- CaGe3Te4 (space group Pm): HSE06 ⟨d_NN⟩ (Ca site, 8-fold coordination) 3.300 Å